Calculated properties

Q: What does r2SCAN give for LaY3Sb2Se2 (Pm)?
A: The shortest distance from Sb to its first shell of neighbours is 3.030 Å and the longest distance from Sb to its first shell of neighbours is 3.148 Å.

Task: estimate the r²SCAN+D3(BJ) result for Sb4S5 (P21).
Answer: shortest distance from Sb to its first shell of neighbours 2.434 Å and longest distance from Sb to its first shell of neighbours 2.511 Å

Task: estimate the r2SCAN result for ordered InSb0.75P0.25 (Cm).
Answer: shortest distance from Sb to its first shell of neighbours 2.780 Å and longest distance from Sb to its first shell of neighbours 2.859 Å